Calculated properties

MgCd3Ti4N8 (space group P1, triclinic) by PBEsol (remark: doubtful: the cell and its end members may not have kept one structure) -> E_mix (ref. CdTiN2 and MgTiN2, both Pna21) 15.03 meV/atom